Simulation summary

rev-vdW-DF2 gives solid Y(C2H12B2N)3(thf) (C2H12B2N has SMILES [BH3-][N+]([BH3-])(C)C) (molecular crystal, space group Pca21, 8 formula units per primitive cell) an average yttrium–oxygen bond length of 2.447 Å, an average yttrium–boron bond length of 2.783 Å, a nearest H–H distance between neighbouring molecules of 1.90 Å, a shortest intermolecular d(C···H) of 2.72 Å and a shortest intermolecular d(B···H) of 2.89 Å.